First-principles data

monoclinic ZrO<sub>2</sub>, point defect Mo<sub>Zr</sub>, ground-state configuration in each charge state by DD-r2SCAN (remark: not checked against measurements) => Ω<sub>rel</sub> for q = +1 with E<sub>F</sub> at the valence-band maximum -5.6 Å3, relaxation volume in charge state +1 with the Fermi level at the conduction band minimum -5.3 Å3
rhombohedral LaAlO<sub>3</sub> [R-3c], point defect Sc<sub>Al</sub>, ground-state configuration in each charge state by DFT-r2SCAN (remark: rough, as the host's stress is far from linear; not checked against measurements) => defect relaxation volume for q = 0 12.6 Å3, formation energy sensitivity to equibiaxial tensile strain in the (001) plane for the defect with charge 0, ∂E<sub>form</sub>/∂ε -264 meV/%, formation energy change per unit tensile strain under [100] uniaxial stress, defect charge 0 -59 meV/%
As1 Ga1, Se<sub>As</sub>-H<sub>i</sub>, ground-state configuration in each charge state by DFT-r2SCAN => defect relaxation volume for q = 0 7.6 Å3, formation energy sensitivity to equibiaxial tensile strain in the (001) plane for the defect with charge 0, ∂E<sub>form</sub>/∂ε -39 meV/%, strain sensitivity of the defect formation energy under [110] uniaxial tensile stress, signed minimum over orientations (q = 0) -26 meV/%, dE_f/dε for uniaxial stress ∥ [110] (ε > 0 in tension, q = 0, max. over orientations) -13 meV/%
Si, Al<sub>Si</sub>-Bi<sub>Si</sub>, ground-state configuration in each charge state by DFT-HSE06 => defect relaxation volume for q = 0 19.5 Å3, formation energy sensitivity to equibiaxial tensile strain in the (001) plane for the defect with charge 0, ∂E<sub>form</sub>/∂ε -150 meV/%, strain sensitivity of the defect formation energy under [110] uniaxial tensile stress, signed minimum over orientations (q = 0) -74 meV/%, dE_f/dε for uniaxial stress ∥ [110] (ε > 0 in tension, q = 0, max. over orientations) -66 meV/%